Simulation summary

r²SCAN run on Ti6AuSb2 (P-62m) finished: resistivity times mean free path along worst axis = 66.5 ×10⁻¹⁶ Ω m²
r²SCAN run on La4PtIn12 (Im-3m) finished: bulk modulus = 63 GPa
r²SCAN run on AgInZrS4 (Imma) finished: hole mass (along a) = 0.60 m_e, hole mass (along c) = 1.2 m_e, hole mass (along b) = 1.4 m_e
r²SCAN run on Sr5Ga2Sb (I4/mcm) finished: shear modulus = 18.9 GPa, Young's modulus = 46.5 GPa, Poisson ratio = 0.23, density = 4.14 g/cm³, hydrostatic bulk modulus = 28.7 GPa, universal anisotropy index = 0.61
r²SCAN run on CsCrN2 (Fd-3m) finished: net moment = 0.25 μB per atom
r²SCAN run on Ag3RuI2F6 (C2/m) finished: mean field temperature = 11 K, Curie Weiss temperature = -17 K, magnon bandwidth = 2.5 meV, fastest magnon speed = 2.2 km/s
r²SCAN run on La2TiPd3As4 (P-4m2) finished: states at the Fermi level per eV per atom of its element (La 5d) = 0.42, states at the Fermi level per eV per atom of its element (La 4f) = 0.093, states at the Fermi level per eV per atom of its element (Ti 3d) = 1.40, states at the Fermi level per eV per atom of its element (Pd 4d) = 0.21, states at the Fermi level per eV per atom of its element (As 4s) = 0.037, states at the Fermi level per eV per atom of its element (As 4p) = 0.21
r²SCAN run on Ag2AuBi (P4/mmm) finished: electrons per atom (filled shells, Ag 4d) = 9.9, band centre from the Fermi level (filled shells, Ag 4d) = -4.83 eV, electrons per atom (filled shells, Au 5d) = 9.7, band centre from the Fermi level (filled shells, Au 5d) = -4.42 eV, electrons per atom (filled shells, Bi 6s) = 1.9, band centre from the Fermi level (filled shells, Bi 6s) = -11.10 eV
r2SCAN+rVV10 run on MnSeI (Pmmn) finished: net moment = 1.33 μB per atom
r2SCAN+rVV10 run on LiCaBi (Pnma) finished: shear modulus = 27.3 GPa, Young's modulus = 65.0 GPa, Poisson ratio = 0.19, density = 5.53 g/cm³, hydrostatic bulk modulus = 34.1 GPa, universal anisotropy index = 0.52
r2SCAN+rVV10 run on Au2SiTe3 (Cc) finished: bulk modulus = 31 GPa
HSE06 run on SnNbO4 (Cm) finished: calculated least direct gap = 2.32 eV, calculated band gap with spin-orbit coupling = 1.89 eV, calculated least direct gap with spin-orbit coupling = 2.32 eV
r2SCAN+rVV10 run on NaTl3Th2Se6 (C2/m) finished: mean Bader charge (Na) = 0.85 e, mean Bader charge (Tl) = 0.56 e, mean Bader charge (Th) = 2.21 e, mean Bader charge (Se) = -1.16 e
r2SCAN shifted to the HSE06 gap run on europium phosphate (EuPO4) (P2_1/c) finished: refractive index at 589 nm (along b) = 1.94, refractive index at 589 nm (nearly perpendicular to the ab plane) = 2.04, refractive index at 589 nm (at 8° from a) = 2.10
r2SCAN+U run on Rb2CuV2O4(PO4)2 (P2_1/c) finished: mean spins with what they induce (Cu) = 1 μB
r²SCAN run on ScCo2Sb (Fm-3m) finished: mean Bader charge (Sc) = 1.44 e, mean Bader charge (Co) = -0.48 e, mean Bader charge (Sb) = -0.49 e